DFT results

Task: estimate the r²SCAN result for ScTiSb in P4/nmm.
Answer: mean atomic spin moment of titanium including its induced spin density 0.95 μB

Task: estimate the r²SCAN+U+rVV10 result for CoMn₂O₆ in Cmce.
Answer: mean atomic spin moment of cobalt including its induced spin density 1 μB and mean atomic spin moment of manganese including its induced spin density 3 μB

Task: estimate the r²SCAN+U+rVV10 result for CsRbFeI4 in P-1.
Answer: mean atomic spin moment of iron including its induced spin density 4 μB

Q: What does r²SCAN+rVV10 give for MnTiS4 in P2/m?
A: The mean atomic spin moment of manganese including its induced spin density is 3 μB.

Task: estimate the r²SCAN result for NiRhIO₆ in P-31c.
Answer: mean atomic spin moment of nickel including its induced spin density 2 μB

Q: What does r²SCAN+rVV10 give for (ClO₂)RuF₆ in P2/c?
A: The mean atomic spin moment of ruthenium including its induced spin density is 3 μB.

Task: estimate the r²SCAN+U+rVV10 result for C₄H₆Mn₂O₆ in P2₁/c.
Answer: mean atomic spin moment of manganese including its induced spin density 5 μB

Q: What does r²SCAN+U give for rutile MnF₂?
A: The mean atomic spin moment of manganese including its induced spin density is 5 μB.

Q: What does r²SCAN give for Na3Gd(BO3)2 in P21/c?
A: The mean atomic spin moment of gadolinium including its induced spin density is 7 μB.

Q: What does r²SCAN give for MgFe₂O₄ in Cmcm?
A: The mean atomic spin moment of iron including its induced spin density is 4.8 μB.

Q: What does r²SCAN+U give for CoPtSbO₆ in P4₂nm?
A: The mean atomic spin moment of cobalt including its induced spin density is 4 μB.

Task: estimate the r²SCAN+U result for MnCrF₅ in C2/c.
Answer: mean atomic spin moment of manganese including its induced spin density 5 μB and mean atomic spin moment of chromium including its induced spin density 3 μB

Task: estimate the r²SCAN+U result for EuMgF4 in Cmcm.
Answer: mean atomic spin moment of europium including its induced spin density 7 μB

Q: What does r²SCAN+rVV10 give for C₆H₄CuN₆O₂ in P2₁/m?
A: The mean atomic spin moment of copper including its induced spin density is 1 μB.

Task: estimate the r²SCAN+U+rVV10 result for MnSn5Br12 in C2/m.
Answer: mean atomic spin moment of manganese including its induced spin density 5 μB

Task: estimate the r²SCAN result for TiFeAl5 in P4/mmm.
Answer: mean atomic spin moment of iron including its induced spin density 1 μB

Q: What does r²SCAN give for Sr₂Sc₂Sb₂S in I4/mmm?
A: The mean atomic spin moment of scandium including its induced spin density is 0.61 μB.

Q: What does r²SCAN give for TiZnAl in Imma?
A: The mean atomic spin moment of titanium including its induced spin density is 0.83 μB.

Task: estimate the r²SCAN+U result for Na₂Cu₂(P₂O₇)F₂ in C2/c.
Answer: mean atomic spin moment of copper including its induced spin density 1 μB

Task: estimate the r²SCAN result for FrFeS₂ in C2/c.
Answer: mean atomic spin moment of iron including its induced spin density 4.19 μB

Task: estimate the r²SCAN result for Sr₂DyCu₂GaO₇ in Ima2.
Answer: mean atomic spin moment of copper including its induced spin density 0.63 μB

Q: What does r²SCAN+U give for CdCo₂F₆ in P-31m?
A: The mean atomic spin moment of cobalt including its induced spin density is 3 μB.

Q: What does r²SCAN+U give for Mg5MnO6 in C2/m?
A: The mean atomic spin moment of manganese including its induced spin density is 5 μB.

Task: estimate the r²SCAN+U+rVV10 result for MoF5 in Pbcm.
Answer: mean atomic spin moment of molybdenum including its induced spin density 1 μB